DFT results

According to LAK on r²SCAN geometries, an In atom (bonded to 5 O; to 4 O without the defect; 2.70 Å from the defect) at an O vacancy holding two H (charge +2; as one H on metal and a hydroxyl; the missing O was bonded to 4 In; nearest metals In at 2.1 Å, In at 2.3 Å, In at 2.5 Å, In at 2.6 Å and Ga at 3.3 Å) in In-Ga-Zn oxide (amorphous, 4:1:1 metal atomic ratio) (remark: such values missed their lab check, which had only other elements; a learned potential made the glass; the sign means little, as η is near 1) has a quadrupole coupling C_Q of ¹¹⁵In of 275 MHz.
At the HSE06 hybrid DFT level, interstitial C near the interface of SiO2 on 4H-SiC(11-20) (2.5 Å into the amorphous SiO2 from interface 2, bonded to 2 O + 1 Si at charge +2, bonded to 2 O + 1 Si at charge -2) (remark: one site in one model; the defect moves or rebonds away from this site) shows a net spin moment (charge state +1) of 1 μB, a length of the C atom's shortest bond, to O (charge state +1) of 1.189 Å, an intrinsic atomic orbital (IAO) charge of the C atom (charge state +1) of 0.33 e and a largest Hirshfeld spin of one atom, on C (charge state +1) of 0.59 μB.
At the HSE06 on r²SCAN geometries level, an O atom (bonded to 2 Ga and 1 Zn; 2.75 Å from the defect) at interstitial H (charge -1; as a hydroxyl; nearest metals Ga at 2.5 Å, Zn at 2.6 Å, Zn at 2.7 Å, Ga at 2.7 Å and Ga at 3.6 Å) in amorphous Ga-Zn oxide (Ga:Zn = 1:1) (remark: such values missed their lab check; a learned potential made the glass; metals trap two of the electrons; includes a lasting rearrangement of the glass) shows a quadrupole coupling C_Q of ¹⁷O of 5.05 MHz.
According to r2SCAN meta-GGA, cleavage through a sheet of interstitial H in the (10-10) plane of hexagonal gallium nitride (GaN) in No. 186 (wurtzite structure, 12.09 H per nm² or 2 per primitive cell of the plane, neutral cell, cut between atomic planes 1.84 Å apart, with Ga and N outermost on both sides, with H on the relaxed surface after cleaving) (remark: may be a surface state) has a depth of the highest filled level below the vacuum level (of the face with H) of 5.72 eV.
At the r²SCAN ΔSCF on r²SCAN+rVV10 geometries level, a surface In atom (bonded to 5 O, and to S of the adsorbate; 1.2 Å below the adsorbate-free surface's top heavy atom) beside intact adsorbed EtSH on clean bixbyite In2O3(111) surface (coverage 0.56 per nm²) (remark: its lab check passed, but had no case like this; its calibration, in a metal, may not carry over; at best metastable, as a reacted form is lower) shows a core-level In 3d5/2 binding energy (from the vacuum level of the adsorbate-free surface, calibrated to one measured line) of 449.60 eV.
According to transition-state theory with Eckart tunneling on r²SCAN-D4//ωB97X-D3(BJ), the gas-phase ligand exchange WH2Cp2 + Al(C2H5)3 → WH(C2H5)Cp2 + AlH(C2H5)2 (remark: not checked against measurements) has a log10 of the rate constant in cm³ molecule⁻¹ s⁻¹ (100 °C, high-pressure limit) of -36.6, a log10 of the rate constant in cm³ molecule⁻¹ s⁻¹ (200 °C, high-pressure limit) of -32.3, a log10 of the rate constant in cm³ molecule⁻¹ s⁻¹ (300 °C, high-pressure limit) of -29.4 and a log10 of the rate constant in cm³ molecule⁻¹ s⁻¹ (400 °C, high-pressure limit) of -27.4.
At the DFT (PBEsol) level, Ag diffusion along the coincidence interface between Ir (111) and the O-terminated (0001) face of α-quartz SiO2 (matched at 13:4 surface cells, rotated by 13.9°, SiO2 strained by -0.4% and -0.4%) (remark: the same calculation in r2SCAN missed its lab check; an idealized interface) shows a segregation energy from its most stable site in bulk Ir (negative if bound) of -1.64 eV.
According to r2SCAN meta-GGA, an O atom (neighbours Zn at 1.98 Å (which has 4 O), In at 2.15 Å (5 O), In at 2.21 Å (6 O), In at 2.22 Å (5 O)) in amorphous InZnO_x (In/Zn = 2/1) (defect-free, quenched sample 8) (remark: not checked against measurements; a learned potential made the glass) has an initial-state O 1s binding-energy shift (relative to its element's mean in the defect-free film) of 0.08 eV.
According to DD-RSH-CAM, the C interstitial (C_i) in galena (PbS) in No. 225 (remark: a lower state may be missing; spin-orbit coupling matters here, and is left out; a charge may not be stable; this method missed its lab check) has a transition level above valence band (-1/-2) of 0.53 eV and a transition level below conduction band (-1/-2) of 0.06 eV.
According to ωB97M-V//ωB97X-D3(BJ), gaseous Mn(CO)2(N2) (name: dicarbonyl(dinitrogen)manganese) (remark: not checked against measurements) has an adiabatic ionization energy of 5.99 eV.
At the PBEsol ΔSCF on r²SCAN geometries level, the Hf–Mg complex (Hf_Al–Mg_Al) in 2H-AlN (charge 0, atom: Hf with 5 N at 1.98 to 2.92 Å, part of the defect) (remark: such values missed their lab check, which had only other elements; the frozen core may make Hf's shifts 10 to 20% too large) shows a core-level Hf 4f binding-energy shift (relative to Hf on Al's site at charge +1) of -0.64 eV.
At the DD-r²SCAN level, a substitutional Cu impurity at the Al site (Cu_Al) in sapphire (Al2O3) (net spin 1 μB at charge +1 and 2 μB at charge 0) (remark: such values missed their lab check) shows a relaxation energy (charge +1, from the geometry of charge 0) of 1.16 eV, a Huang Rhys factor (charge +1, from the geometry of charge 0) of 19, an effective phonon energy (charge +1, along the +1/0 configuration coordinate) of 50 meV, a relaxation energy (charge 0, from the geometry of charge +1) of 1.56 eV, a Huang Rhys factor (charge 0, from the geometry of charge +1) of 24 and an effective phonon energy (charge 0, along the +1/0 configuration coordinate) of 57 meV.